According to mBJ, Sr3HfTiMnO9 in P3m1 (on the lattice of Ba3HfTiMnO9) has a magnetization M of 0.20 Bohr magnetons per atom.

According to PBEsol, WV₃O₈ in #10 (+3.6% shear strain between [010] and [001]) has a magnetization M of 0.34 Bohr magnetons per atom.

At the BEEF-vdW level, SrGd₂NiO₅ in #71 (on the lattice of BaGd2NiO5) shows a magnetization M of 1.78 Bohr magnetons per atom.

At the r²SCAN level, FePbGe in #46 (on the lattice of FeSnPb) shows a magnetization M of 0.86 Bohr magnetons per atom.

According to HISS, TaRuCoAl in Pmmm (on the lattice of TaRuCoCu) (remark: doubtful: a missing or small moment may come from starting with too little spin, or none) has a magnetization M of 0.02 Bohr magnetons per atom.

According to LDA, Nb2CoAl3 in Cmmm has a magnetization M of 0.00 Bohr magnetons per atom.

According to r²SCAN, Co3CuAl2 in P3m1 (at 3 GPa) has a magnetization M of 0.79 Bohr magnetons per atom.

At the optB88-vdW level, Ti₄FeCu₃ in #123 shows a magnetization M of 0.24 Bohr magnetons per atom.